DFT results

cubic CoPd₃Si₈ [Pm-3m, No. 221]
functional: HSE
K0: 155 GPa